Compound	Case	Theory	Remark	Result
(Al, H) co-doped rutile TiO$_{2}$ (1 Ti-site Al and 1 interstitial H in 8 f.u.)	most stable configuration found, (110)-oriented film, 0% in-plane biaxial strain, P1 symmetry	DD-PBE0 on r2SCAN+rVV10 geometries	not checked against measurements	calculated band gap 3.49 eV
C40 NbSi$_{2}$(10$\bar{1}$0)-Si surface, clean and flat	cut with its top layer 0.66 Å above the next (Si) layer, termination variant 1, primitive surface cell	r²SCAN	not checked against measurements	fraction of electrons undergoing interband reflection 0.17